Computed values

Calculations on TbPO4 [I4_1/amd, No. 141] with r²SCAN yield a Bader volume averaged over Tb sites of 13.0 Å3, a Bader volume averaged over P sites of 2.7 Å3 and a Bader volume averaged over O sites of 14.2 Å3. Calculations on V3RhTe8 [C2/m, No. 12] with r2SCAN+rVV10 yield a Bader volume averaged over Rh sites of 17.1 Å3, a Bader volume averaged over V sites of 11.2 Å3 and a Bader volume averaged over Te sites of 32.5 Å3. Calculations on Ni3CoSi2 [Ibam, No. 72] with r²SCAN yield a Bader volume averaged over Co sites of 10.9 Å3, a Bader volume averaged over Ni sites of 11.6 Å3 and a Bader volume averaged over Si sites of 10.9 Å3. With r²SCAN, we obtain for Ga2Rh2Ca [P4/mbm, No. 127] a Bader volume averaged over Ca sites of 12.4 Å3, a Bader volume averaged over Rh sites of 20.4 Å3 and a Bader volume averaged over Ga sites of 13.5 Å3. With r²SCAN, we obtain for NiCo3Y4 [Pmm2, No. 25] a Bader volume averaged over Y sites of 17.5 Å3, a Bader volume averaged over Co sites of 23.9 Å3 and a Bader volume averaged over Ni sites of 24.0 Å3. Calculations on TlRbCs2F4 [P2/m, No. 10] with r²SCAN yield a Bader volume averaged over Cs sites of 34.5 Å3, a Bader volume averaged over Rb sites of 26.3 Å3, a Bader volume averaged over Tl sites of 30.8 Å3 and a Bader volume averaged over F sites of 17.3 Å3. With r²SCAN, we obtain for Y3PdAu2 [P4/mmm] a Bader volume averaged over Y sites of 15.6 Å3, a Bader volume averaged over Pd sites of 28.0 Å3 and a Bader volume averaged over Au sites of 30.1 Å3. Calculations on Co2Mg2Sc7 [Imm2, No. 44] with r²SCAN yield a Bader volume averaged over Sc sites of 16.9 Å3, a Bader volume averaged over Mg sites of 29.9 Å3 and a Bader volume averaged over Co sites of 31.6 Å3. Calculations on BaPd5Ga2 [Immm] with r²SCAN yield a Bader volume averaged over Ba sites of 24.4 Å3, a Bader volume averaged over Pd sites of 19.4 Å3 and a Bader volume averaged over Ga sites of 13.4 Å3. Calculations on TiHfB4 [Immm, No. 71] with r²SCAN yield a Bader volume averaged over Hf sites of 11.1 Å3, a Bader volume averaged over Ti sites of 8.8 Å3 and a Bader volume averaged over B sites of 8.9 Å3. Calculations on PdSbO4 [I4_1md, No. 109] with r²SCAN yield a Bader volume averaged over Pd sites of 12.2 Å3, a Bader volume averaged over Sb sites of 9.2 Å3 and a Bader volume averaged over O sites of 12.0 Å3. With r²SCAN, we obtain for Th2Li3NaSe6 [C2/m, No. 12] a Bader volume averaged over Na sites of 9.4 Å3, a Bader volume averaged over Li sites of 4.3 Å3, a Bader volume averaged over Th sites of 22.0 Å3 and a Bader volume averaged over Se sites of 38.7 Å3. Calculations on MgTiCoIr [F-43m] with r²SCAN yield a Bader volume averaged over Mg sites of 4.8 Å3, a Bader volume averaged over Ti sites of 9.4 Å3, a Bader volume averaged over Co sites of 15.8 Å3 and a Bader volume averaged over Ir sites of 25.9 Å3. Calculations on CrNa3O4 [P2_1, No. 4] with r2SCAN+U yield a Bader volume averaged over Na sites of 9.2 Å3, a Bader volume averaged over Cr sites of 7.9 Å3 and a Bader volume averaged over O sites of 20.2 Å3. With r²SCAN, we obtain for Pd7YAs2 [I4/mmm, No. 139] a Bader volume averaged over Y sites of 13.3 Å3, a Bader volume averaged over Pd sites of 18.1 Å3 and a Bader volume averaged over As sites of 14.9 Å3. With r2SCAN+rVV10, we obtain for Pd2NbTe3 [P2_1/m, No. 11] a Bader volume averaged over Pd sites of 18.6 Å3, a Bader volume averaged over Nb sites of 14.6 Å3 and a Bader volume averaged over Te sites of 31.9 Å3.